DFT results

At the vdW-DF-cx level, Sc3Ir2Ni (space group Cmmm) shows a theoretical energy band gap of 0.0 eV. According to r²SCAN, BaAgGa₃ (space group I4mm, #107) ((001)-plane biaxial strain: +0.8%) has an average volume per atom of 23 Å^3/atom. According to GGA-PBEsol, Cs₃TeO₄F (space group P4̄3m, #215) has a static dielectric constant ε_0 of 9. According to GGA-PBEsol, LiLuRuH₆ (space group F4̄3m, #216) has an average volume per atom of 8 Å^3/atom. At the vdW-DF-cx level, WRuAg₂ (space group Ama2, #40) shows a N(E) within ~0.2 eV of E_F of 0.542 states/eV per atom. At the r²SCAN level, Sn₅PbSiO₈ (space group Imm2, #44) shows a highest Gamma-point phonon wavenumber of the calculated cell of 841.7 cm⁻¹. At the HSE level, W₂PtRu (space group Amm2, #38) (remark: doubtful: it includes the strain energy of another functional's geometry) shows a formation energy per atom of 0.0 eV atom⁻¹. According to r²SCAN, Rb₂CdF₆ (space group Fm3̄m, #225) has a frequency of the lowest Γ-point optical mode (negative values denote imaginary frequencies) of 79.20 cm⁻¹. According to HISS+SOC, Pb₃Hg₂Se₃Te₂ (space group Cm, #8) (remark: doubtful: it relaxed to a cell whose proportions differ from the given one's by over 8%) has a theoretical energy band gap of 0.9 eV. At the HSE level, cubic CaSiO3 perovskite (space group Pm-3m) (+4.5% biaxial strain in the (110) plane, other dimensions held) (remark: without LO-TO splitting) shows an ω_max(Γ) of 664 cm⁻¹. According to vdW-DF-C09, Ca₃SeC₃ (space group Cmmm, #65) (uniaxially strained by +1.5% along [010]) has an average volume per atom of 21 Å^3/atom. At the PET-OMat-S (machine-learned potential) level, MnIrCoGe (space group F-43m) (at 9 GPa) shows an average volume per atom of 13 Å^3/atom.